The (Ti_Zr–C_O) defect complex in m-O₂Zr (charge -1, spin 1/2, on the O site with 4 Zr at a mean 2.21 Å, about C1 symmetry, nucleus: Zr with 6 O at 2.04 to 2.30 Å and 1 C at 2.35 Å, 2.35 Å from the atom with the most spin) was studied in HSE06 (remark: not checked against measurements; this charge is never the stable one), where its CQ(⁹¹Zr) equals -22.6 MHz and its electric field gradient asymmetry parameter equals 0.52.